crystal & space group & case & experimental value & functional & remark & result \\
\hline
AgO$_{4}$I & I$\bar{4}$2m & (110) facet, film thickness 11.1 Å & - & PBEsol & doubtful: it includes the strain energy of another functional's geometry & surface energy σ 0.10 J/m^2 \\
4H-carborundum & P6$_{3}$mc & (10$\bar{1}$0) facet, H-terminated 10.7 Å slab & bulk SiC (4H, P63mc): band gap 3.26 eV (below 5 K) & PBE & - & calculated E$_{g}$ 2.57 eV \\